First-principles data

crystal, symmetry, theory, result
Ca4Fe6O13, Fmm2, r2SCAN, largest atomic spin magnetic moment 3.970 μ_B
CrB-type ThPt, -, LDA (VWN), DOS within ~0.2 eV of E_F 0.695 states/eV per atom; average band velocity magnitude at E_F 5.181 10⁵ m/s